Computed values

LC-ωPBE-D3(BJ)/SMD//B3LYP-D4 run on aqueous-phase scission of the germanium–silicon bond in Ge(SiH3)2F-SiH3 (a molecular model for SiGe) by the F⁻ ion, 3 extra explicit H2O, [etchant] = 1 M, direct route, no adduct (remark: this method missed its lab check; ωB97M-V's barriers for Ge and SiGe are far above those from measured etch rates) finished: Δ‡G at 25 °C (greatest increase from the reactants or any preceding local minimum) = 163.1 kJ mol⁻¹, log10 of the Eyring rate constant per bond (s⁻¹) at 25 °C and 1 M etchant = -15.8
r2SCAN run on Σ25 (430)[001] symmetric tilt grain boundary in rock-salt MgO (remark: may depend on the cell's size) finished: r_max of interstitial sites (site centre to nearest nucleus) = 2.04 Å
r2SCAN run on regular Ga-O bond near the interface of amorphous Al2O3 on β-Ga2O3(-201), 1.8 Å into the β-Ga2O3 from interface 1, total charge 0, reaction: Ga-O + H2 → Ga-H + H-O (remark: one path at one site in one model; an end point may not be fully relaxed; the reactants have a lower arrangement; not checked against measurements) finished: activation energy of the forward reaction = 1.16 eV
DD-PBE0 on HSE06 geometries run on 4H-SiC, B–B defect pair (B_C–B_C), 4H polytype, charge -1, spin 1/2, on the quasi-cubic site of C and the quasi-cubic site of C, about Cs symmetry, nucleus: B with 4 Si at 1.92 to 1.96 Å, part of the defect and with the most spin, mean of 2 alike finished: a_iso(¹¹B) = 19.7 MHz, A_dip(¹¹B) (A∥ = A_iso + 2A_dip) = 16.2 MHz, nuclear quadrupole coupling constant of ¹¹B = 1.37 MHz, integrated spin magnetization in the atom's Voronoi volume = 0.225 electrons
rev-vdW-DF2 run on pristine Cu2O(111), ordered monolayer of the sulfonic acid C4H10O3S (R-SO3H → RSO3* + H*, R = butyl, H* on a surface anion), 4.84 molecules/nm², 3 per cell (remark: this kind of calculation missed its lab check; a non-stoichiometric surface may be more stable; not every molecule is bonded to the surface; protons moved, so the layer isn't quite the equation's product; includes a rearrangement of the surface) finished: molecular layer thickness, taken as the vertical distance from the uncoated surface's top atom to the layer's top atom, H not counted = 7.5 Å
LAK + Boltzmann transport with a constant mean free path run on HfRhSn (P-62c), r2SCAN-optimized geometry (remark: not checked against measurements) finished: transverse orbital magnetoresistance Δρ/ρ at Bλ = 100 T nm (averaged over three axes) = 1.1 %, transverse orbital magnetoresistance Δρ/ρ at Bλ = 1000 T nm (averaged over three axes) = 46 %, ordinary (orbital) longitudinal magnetoresistance averaged over three axes at a field–mean-free-path product of 100 T nm = 0.66 %, ordinary (orbital) longitudinal magnetoresistance averaged over three axes at a field–mean-free-path product of 1000 T nm = 28 %
ωB97M-V//ωB97X-D3(BJ) run on gas-phase dissociation PH2(NHtBu)⁺ → PH(NHtBu)⁺ + H (remark: not checked against measurements) finished: dissociation energy at 0 K = 1.84 eV
HSE06 run on hexagonal InN, Cr at the In position (Cr_In) finished: dNN(Cr–N) at q = +2 = 1.81 Å, Cr off-site displacement, q = +2 = 0.01 Å, dNN(Cr–N) at q = +1 = 1.90 Å, Cr off-site displacement, q = +1 = 0.01 Å
scalar-relativistic LDA run on pair of neutral H and Ba atoms in vacuum, vs. Ecm, classical scattering on the repulsive part of V(r), lowest state found (remark: not checked against measurements) finished: diffusion cross section at 100 eV = 1.39 Å², diffusion cross section at 300 eV = 0.625 Å², diffusion cross section at 1000 eV = 0.224 Å², diffusion cross section at 3000 eV = 0.0728 Å²
PBE0-D3(BJ) run on gas-phase reaction GeF4(NCMe) → GeF4 + MeCN, NCMe: acetonitrile finished: interatomic distance from germanium to the nitrogen atom of the leaving ligand in the reactant = 2.288 Å, total WMBO to the leaving ligand = 0.27, relaxed stretching force constant of the bond being broken = 21 N/m, Bader charge of the leaving ligand in the reactant = 0.09 e, vertical bond dissociation energy, electronic energy only = 72 kJ mol⁻¹
r2SCAN run on rhombohedral LaAlO3 (R-3c), diffusion of interstitial Cl, path: the lowest for long-range travel, charge +1 (remark: not checked against measurements) finished: diffusion energy barrier = 1.71 eV
r2SCAN+rVV10 run on bare Co(0001), C atom (in CH3; bonded to 3 H, and to 3 Co of the surface; one of 2 alike) of reacted GaMe3 (split into CH3Ga (on Co) and 2 × CH3 (on Co)), coverage 1.19 per nm² (remark: other products may be lower) finished: C–H bond length = 1.11 Å, minimum adsorbate–substrate bond length d(C–Co) = 2.16 Å, d_max(C–Co_surf) = 2.17 Å, vertical offset Δz from the highest non-H atom of the pre-adsorption surface = 1.7 Å